Q: What does r²SCAN give for K2Pb2Ge2O7 (space group P-3)?
A: The Vzz(K) is 0.47 10²¹ V/m², the K quadrupolar asymmetry parameter ηQ is 0.00, the ³⁹K NQR frequency is 0.34 MHz and the ³⁹K quadrupolar coupling constant is 0.69 MHz.